Simulation summary

Task: estimate the DD-PBE0 on HSE06 geometries result for a gallium-site vacancy in wurtzite gallium(III) nitride (charge 0, spin 3/2, about C3v symmetry, nucleus: Ga with 4 N at 1.94 to 1.95 Å, 4.41 Å from the atom with the most spin, mean of 6 alike).
Answer: ⁶⁹Ga quadrupole coupling constant 2.23 MHz and site spin magnetisation (Voronoi-cell integration) 0.001 electrons

Q: What does DD-PBE0 on HSE06 geometries give for Mg on Ga's site in beta-Ga2O3 (C2/m) (charge 0, spin 1/2, on the Ga site with 6 O at a mean 2.00 Å, about C1 symmetry, nucleus: Ga with 4 O at 1.81 to 1.86 Å, 3.29 Å from the atom with the most spin)?
A: The ⁶⁹Ga quadrupole coupling constant is 18.1 MHz and the site spin magnetisation (Voronoi-cell integration) is -0.002 electrons.